Simulation summary

When the reaction PH2* + H* → PH* + H2(g) (elimination from an adsorbed fragment; the group's H leaves with the other site's H) at two bonded surface atoms (Ge-PH2 and Ge-H) on Si(110) with all other surface sites terminated by H (1.25 nm² surface cell) is calculated with r2SCAN+rVV10 (remark: not checked against measurements), the ΔEr (to separated products, best site found) is 1.53 eV.

When the reaction Si-H + HBr → Si-Br + H2 of one molecule with one Si-H bond in amorphous Si40C44H60 (SiC:H, [H] = 42 at.%) (for one typical 1.48 Å Si–H bond, with the attacked Si bonded to 1 H, 1 C and 2 Si, and the leaving H to 1 Si) is calculated with PBE0-D3(BJ) on r2SCAN+rVV10 geometries (remark: the same calculation in r2SCAN+rVV10 missed its lab check on reaction energies; the glass is a bond-switching model; includes a lasting rearrangement of the glass), the final-state energy relative to the free reactant molecule and pristine glass (by-product in the gas phase, negative if exoergic) is -0.09 eV.

When the reaction Al(acac)Cl* → AlCl* + acac* on Al/Cu-terminated θ-CuAl2(101) (acac: acetylacetonate) is calculated with optB88-vdW//rev-vdW-DF2 (remark: this method puts whole depositions too far uphill), the energy of reaction with all species adsorbed separately is 0.88 eV.

When the reaction O-SnMe(NMe2)2* + O3 → O-Sn(NMe2)2(OOOMe)* (oxidant's insertion; following O-H* + SnMe(NMe2)3 → O-SnMe(NMe2)2* + HNMe2; the grafted Sn is bonded to one O of the surface) on α-cristobalite SiO2(101) surface with a single-silanol density of 4.9 nm⁻² (surface cell area 1.63 nm²) is calculated with RPBE//r2SCAN+rVV10 (remark: not checked against measurements), the reaction energy with the separated reactants as the zero of energy, to the product is -1.36 eV.

We ran rev-vdW-DF2 on the splitting of surface-bound Ni(CH2CHCH2) into surface-bound Ni(CH2CHCH) and H on the Al/Ni-terminated (110) face of NiAl already carrying 6.4 Al(CH3) adsorbates per square nanometer (0.94 nm² surface supercell) (remark: this method puts whole depositions too far uphill; the layer rearranges into a higher form than its reference, and a lower one may exist; an adsorbed state may be short-lived) and found that its energy of reaction with all species adsorbed separately is 0.82 eV.

When the reaction Si-N + HCl → Si-Cl + H-N of one molecule with one Si-N bond in amorphous Hf2Si2O5N2 (at one 1.7 Å bond picked for a low transition state, with the attacked Si bonded to 3 O and 1 N, and the leaving N to 2 Si and 2 Hf at angles of 88°, 121° and 142° to the bond) is calculated with r2SCAN on r2SCAN+rVV10 geometries (remark: the same calculation in r2SCAN+rVV10 missed its lab check on reaction energies; a learned potential made the glass; the search is unsure in glasses with a metal; the attacked bond doesn't fully break), the reaction energy relative to the gas-phase molecule and the pristine glass (negative = exothermic) is 0.78 eV.

When the reaction Hf(N(CH3)2)2* + H* → Hf(N(CH3)2)* + HN(CH3)2* on Hf/N-terminated HfN(100) is calculated with rev-vdW-DF2 (remark: this method puts whole depositions too far uphill), the energy of reaction with all species adsorbed separately is 1.73 eV.

We ran RPBE//rev-vdW-DF2 on the MoSi2(110) surface step SiBrN(CH3)2(a) → SiN(CH3)2(a) + Br(a) (tetragonal phase, Mo/Si-terminated) (remark: not checked against measurements) and found that its energy of reaction with all species adsorbed separately is 0.00 eV.

We ran HSE06-D3(BJ)//r2SCAN+rVV10 on the etch step (*C)3CH + Br(g) → (*C)3C• + HBr(g) (Br• taking H) on H-saturated diamond(111) surface with each top C bearing one H (surface unit cell of 0.88 nm²) (remark: not checked against measurements; without the halogen atom's spin-orbit coupling) and found that its ΔEr from isolated reactants to desorbed products is 0.51 eV.

We ran rev-vdW-DF2 on the reaction Al(Me-amd)Cl* → Al(Me-amd)* + Cl* on Al-terminated Ni2Al3(10-11) (Me-amd: N,N'-dimethylacetamidinate) (remark: this method puts whole depositions too far uphill) and found that its energy of reaction with all species adsorbed separately is 0.20 eV.

We ran HSE06-D3(BJ)//r2SCAN+rVV10 on the ligand transfer F* + Si(CH3)3(OCH3) → OCH3* + SiF(CH3)3, which hands OCH3 to a top Al atom (originally bonded to 3 O and 3 F) on fluorine-passivated α-Al2O3(0001) with 15.3 fluorine atoms per nm² (surface unit cell of 1.37 nm²) (remark: not checked against measurements; a surface atom is also pulled from its site; the product has a lower form) and found that its ΔEr from isolated reactants to desorbed products is 2.46 eV and its product desorption energy is 1.13 eV.

When the decomposition of surface-bound Rh(CH2CHCH2)2 to surface-bound Rh(CH2CHCH2)(CH2CHCH) and hydrogen adatom on Rh(100) is calculated with RPBE//rev-vdW-DF2 (remark: this method puts whole depositions too far uphill), the energy of reaction with all species adsorbed separately is -0.09 eV.

We ran RPBE//r2SCAN+rVV10 on the reaction O-H* + O-Ta(NtBu)(NEt2)2* → (O)2Ta(NtBu)(NEt2)* + HNEt2 (later ligand exchange; following O-H* + Ta(NtBu)(NEt2)3 → O-Ta(NtBu)(NEt2)2* + HNEt2; the grafted Ta is bonded to two O of the surface) on amorphous InGaZnO4 with 6.9 OH groups per square nanometer (surface cell area 1.16 nm²) (remark: not checked against measurements; one patch of a glass that a learned potential made) and found that its reaction energy to the separated products is -0.37 eV, its reaction energy, final state = products on the surface before desorption is 0.76 eV and its desorption energy of the gaseous product is -1.13 eV.

We ran r2SCAN+rVV10//rev-vdW-DF2 on the reaction SiFCH3* → CH3* + SiF* on Co/Si-terminated CoSi2(110) (remark: not checked against measurements) and found that its energy of reaction with all species adsorbed separately is -0.27 eV.

We ran r2SCAN+rVV10//rev-vdW-DF2 on the elementary step Al(CH3)* → Al* + CH3* on the (111) surface of platinum (remark: this method puts whole depositions too far uphill) and found that its energy of reaction with all species adsorbed separately is 0.56 eV.

When the ligand transfer F* + AlCl(CH3)2 → CH3* + AlFCl(CH3), which hands CH3 to a top In atom (originally bonded to 6 F; already with 2 CH3 in place of as many F) on (01-12) InF3 (surface unit cell of 1.17 nm²) is calculated with HSE06-D3(BJ)//r2SCAN+rVV10 (remark: not checked against measurements; other bonds change too), the ΔEr from isolated reactants to desorbed products is -0.15 eV, the reaction energy from the separated reactants to the adsorbed products, before desorption is -2.99 eV and the product desorption energy is 2.84 eV.